crystal, symmetry, functional, remark, formation energy from the elements [eV atom⁻¹]
N2OCl, R-3m, rev-vdW-DF2, -, 1.6
ordered SnTe1.5S0.5, R-3m, MACE-MPA-0 (machine-learned potential), -, -0.2
Co3TeO6, R3, r2SCAN, not the ground state, -1.1
WReS3Se, P3m1, LDA, doubtful: it includes the strain energy of another functional's geometry, -0.6